With r2SCAN+rVV10, we obtain for the Cd_In defect in trigonal Ga3InSSe3 (P3m1, no. 156) (biaxially strained by +2% in the ordered crystal's own (0001) plane, 1 out of 4) (remark: doubtful) a net spin moment of the cell of 0.000 μB and a largest spin moment on one atom of 0.000 μB.

With PBEsol, we obtain for a neutral Sr vacancy in SrAg2 (Imma) (24-atom cell) a mean outward shift of the defect site's first shell of neighbours of -0.027 Å and a largest shift of a host atom of 0.121 Å.

Calculations on Y substituting for Zr in HfZr (P-6m2) (1 in 18) with PBE yield a density of states within about 0.4 eV of the Fermi level of 0.999 states/eV per atom.

With PBE+D3(BJ), we obtain for the neutral Vac_Ga defect in cubic ordered Ga0.75Al0.25N (P-43m, no. 215) (supercell of 32 atoms) a net spin moment of the cell of 3 μB and a largest spin moment on one atom of 0.694 μB.

With PBE+D4, we obtain for monoclinic Bi4SSe3Te2 (C2/m, no. 12) (remark: without LO-TO splitting) a top optical phonon of 192 cm⁻¹.

Calculations on a (010)-oriented slab of MoTi (film thickness ~12 Å, {110}-oriented with respect to the parent cubic axes, Ta in place of the outermost Ti) with r2SCAN yield a work function of 4.84 eV.

Calculations on the (001) orthorhombic InN3Sc2 surface (Immm, no. 71) (film thickness 19.2 Å) with LDA (remark: doubtful: it includes the strain energy of another functional's geometry) yield a surface energy of 2.97 J/m².

Calculations on trigonal GeH (P-3m1, no. 164) with rev-vdW-DF2 yield a mean electron mass of 0.05 electron masses.

With r2SCAN, we obtain for the Br_S defect in hexagonal SZn (1 out of 18) a substitution energy of 2.51 eV.

Calculations on Ba2NbSnO6 (P4/mmm) with PBEsol yield a volume of 14.3 Å³ per atom.

With PBEsol, we obtain for the Ga_Al defect (next to 6 Al, 4 Cu and 4 Ru) in orthorhombic Al3Cu2Ru (Pmma, no. 51) (1 out of 12) a density of states within about 0.4 eV of the Fermi level of 0.315 states/eV per atom.

With r2SCAN, we obtain for the In_Ti defect in α-Ti (1 out of 36) a density of states within about 0.4 eV of the Fermi level of 1.087 states/eV per atom.